compound, system, functional, remark, ¹⁷O quadrupolar coupling constant C_Q [MHz]
amorphous InGaZnO4, "O atom (bonded to 3 In and 1 Zn; 3.43 Å from the defect) at interstitial H (charge -1; as H on metal; nearest metals Zn at 1.7 Å, In at 1.8 Å, Zn at 2.8 Å, In at 2.8 Å and Ga at 2.9 Å)", HSE06 on r2SCAN geometries, "such values missed their lab check; a learned potential made the glass; usually not the lowest form at this charge; the sign means little, as η is near 1", 2.53